DFT results

oxygen on a monolayer of Zn on Ru(0001) was studied in PET-MAD (a learned potential), where its oxygen adsorption energy (θ = 1/4 ML) equals -3.14 eV, its ΔE_ads(O, 1/4 → 1/2 ML) equals -2.65 eV, its incremental adsorption energy of O from 1/2 to 1 ML coverage equals -0.37 eV and its perpendicular O–substrate stretch at θ = 1/4 ML equals 416 cm⁻¹.
oxygen on a monolayer of Tc on Co on Ru(0001) was studied in r²SCAN (our DFT code, four layers), where its incremental adsorption energy of O from 1/2 to 1 ML coverage equals -3.20 eV.
Within r²SCAN (VASP, on a learned potential's structure, cutoff ev: 450, mesh ang: 32), a Σ19(331) grain boundary in Ir with O at interstitial site 1 is found to have a segregation energy normalised per defect of -1.63 eV and a grain boundary energy (GBE) of -0.17 J/m2.
Ga for Si in the film (site 1, with 4 Si as neighbours) at a contact of amorphous Ti0.33Si0.67 on Si, sample 4 was studied in r²SCAN, where its volume expansion caused by the dopant equals 3.60 Å³, its residual energy after dopant removal equals 0.0021 eV and its magnitude of the residual volume change after removing the dopant equals 0.20 Å³.
lithium migrating across the O–Si(IV)–O unit around site 21 at a thick interface between Si(001) and SiO₂ (model D, total charge +1, 135° and 130° Si–O–Si bridges) was studied in HSE06 (VASP, on relaxed structures, arrangements: 3), where its ΔE_f referenced to the atom in the Si crystal and the host at the same charge q equals -2.83 eV.
a Σ11(113) grain boundary in Rh with B in hole 1 and H in hole 2 was studied in r²SCAN, where its segregation energy normalised per defect equals -0.41 eV, its grain boundary energy (GBE) equals -0.59 J/m2, its volume expansion per unit boundary area equals 0.661 Å and its specific GB resistivity γ equals 0.414 fΩ m².
a 2-fold supercell of the ruthenium (101̄2) grain boundary co-doped with carbon (interstitial site 3) and boron (loose substitutional site) was studied in r²SCAN (our DFT code, on a learned potential's structure, mesh ang: 32), where its segregation energy normalised per defect equals -0.32 eV and its grain boundary energy (GBE) equals 0.72 J/m2.
Within HSE06 (our DFT code), O₂ on a Rh monolayer on Ir(111) with 3/4 ML of preadsorbed O is found to have an energy barrier for O₂ dissociation of 1.8 eV, a dissociative adsorption energy of O₂ of -2.00 eV and a WF before O₂ adsorption of 7.09 eV.